Simulation summary

gaseous Ge(iPr)Cl3⁺, doublet, cation of: trichloro(isopropyl)germane by ωB97X-D3(BJ) => Ge–C distance (center to ligand) 2.250 Å, Ge–Cl distance (center to ligand) 2.079 Å, carbon–germanium–chlorine angle 103 deg, minimum Cl-Ge-Cl angle 114 deg, maximum Cl–Ge–Cl valence angle 116 deg
gaseous GeMe3(SiCl3)⁻, doublet, anion of: trimethyl(trichlorosilyl)germane by ωB97X-D3(BJ) => Ge–C distance (center to ligand) 1.964 Å, Ge-Si internuclear distance 2.369 Å, minimum C-Ge-C angle 107 deg, maximum C–Ge–C valence angle 108 deg, smallest C–Ge–Si bond angle 110 deg, largest C–Ge–Si bond angle 112 deg
gaseous GeEt3, name: triethylgermanium by ωB97X-D3(BJ) => Ge–C distance (center to ligand) 1.974 Å, C–Ge–C angle 109 deg
gaseous GeMeF2⁻, singlet, anion of: difluoro(methyl)germanium by ωB97X-D3(BJ) => Ge-C internuclear distance 2.024 Å, Ge–F distance (center to ligand) 1.841 Å, carbon–germanium–fluorine angle 94 deg, F–Ge–F angle 96 deg
gaseous GeMe3Cl, name: chlorotrimethylgermane by ωB97X-D3(BJ) => Ge–C distance (center to ligand) 1.940 Å, Ge-Cl internuclear distance 2.178 Å, C–Ge–C angle 113 deg, carbon–germanium–chlorine angle 106 deg
gaseous GeEtCl2⁺, singlet, cation of: dichloro(ethyl)germanium by ωB97X-D3(BJ) => Ge–C distance (center to ligand) 1.923 Å, Ge–Cl distance (center to ligand) 2.056 Å, carbon–germanium–chlorine angle 123 deg, Cl–Ge–Cl angle 114 deg
gaseous GeMe(NH2)3 by PBE0-D3(BJ) => central-atom-to-ligand Ge-C distance 1.938 Å, shortest Ge–N bond distance between the central atom and a ligand 1.825 Å, longest Ge–N distance from central atom to ligand 1.836 Å, partial charge on the central Ge from IAO population analysis 1.31 e, Bader charge of the central Ge atom 2.06 e